DFT results

Q: What does RPBE give for the GaPd₂Te(100) surface [P2₁/c] (remark: on (100), next to Ga and Pd)?
A: The dissociative chemisorption energy of O₂ with fragments on neighbouring sites at the RPBE level is -0.01 eV.

Q: What does RPBE give for the PdYGe(031) surface [Imm2] (remark: on the Y3PdGe2 side of (031), next to Pd and Y)?
A: The dissociative chemisorption energy of O₂ with fragments on neighbouring sites at the RPBE level is -4.96 eV.

Q: What does RPBE give for the eta2-AlCu(010) surface (remark: on (010), next to Al and Cu)?
A: The dissociative chemisorption energy of O₂ with fragments on neighbouring sites at the RPBE level is -7.22 eV.

Q: What does RPBE give for the Zn₂Au₅Ag₅(311) surface [C2/m] (remark: on (311), next to Ag, Au and Zn)?
A: The dissociative chemisorption energy of O₂ with fragments on neighbouring sites at the RPBE level is -1.84 eV.

Q: What does RPBE give for the AlAu₃Pd₄(114) surface [I4/mmm] (remark: on (114), next to Al, Au and Pd)?
A: The dissociative chemisorption energy of O₂ with fragments on neighbouring sites at the RPBE level is -2.27 eV.

Task: estimate the RPBE result for the (31-1) surface of Pd6Ag3Ge [P21/m] (remark: on (31−1), next to Ag and Pd).
Answer: dissociative chemisorption energy of O₂ with fragments on neighbouring sites at the RPBE level -0.88 eV

Task: estimate the RPBE result for the Pt₉Ca₂Ge₃(100) surface [C2/c] (remark: on (100), next to Ca, Ge and Pt).
Answer: dissociative chemisorption energy of O₂ with fragments on neighbouring sites at the RPBE level -2.95 eV

Task: estimate the RPBE result for the Pd₃LaSb₂(113̄) surface [C2/m] (remark: on (11−3), next to La, Pd and Sb).
Answer: dissociative chemisorption energy of O₂ with fragments on neighbouring sites at the RPBE level -3.66 eV